[r2SCAN+rVV10] organosilicate glass (SiCOH) with one methyl group to three Si (modelled as Si30C10O55H30), one N2 molecule, at one cell's bottleneck, centred 1.79 Å from the nearest atom of the undisturbed glass, closest contact N to H 2.48 Å (remark: not checked against measurements; the glass is a bond-switching model; what the saddle joins is unconfirmed; the top is approximate, as no saddle converged): permeation activation energy EP (maximum along the most favorable pathway through the glass, measured from the free gas) = 0.03 eV, diffusion barrier (highest point on the lowest-barrier path through the glass, relative to the lowest-energy site) = 0.25 eV, ΔZPE (permeation barrier) = 0.02 eV
[DFT-PBEsol] lithium- and niobium-codoped wurtzite GaN, with 8.33% and 8.33% of cation sites occupied, respectively, zero stress, one Ga40Li4Nb4N48 special quasirandom structure (SQS), single-domain (remark: the same calculation in r2SCAN+rVV10 missed its lab check): d33 piezoelectric coefficient = 4.3 pm/V, d31 piezoelectric coefficient = -2.1 pm/V, d15 piezoelectric coefficient = -2.9 pm/V, effective piezoelectric coefficient d33,f of a clamped film along c = 3.01 pm/V